Calculated properties

the reaction Cu(acac)2(g) + 4 [AlH(CH3)2]2(g) → CuAl2(s) + 2 Al(acac)(CH3)2(g) + 4 Al(CH3)3(g) + 4 H2(g) (acac: acetylacetonate) was studied in rev-vdW-DF2 (remark: this method missed its lab check, putting depositions too far uphill), where its ΔE<sub>el</sub> for the reaction equals -3.11 eV, its ΔG at 200 °C with each gas at 1 bar equals -6.58 eV, its ΔG at 300 °C with each gas at 1 bar equals -7.25 eV and its ΔG at 400 °C with each gas at 1 bar equals -7.91 eV.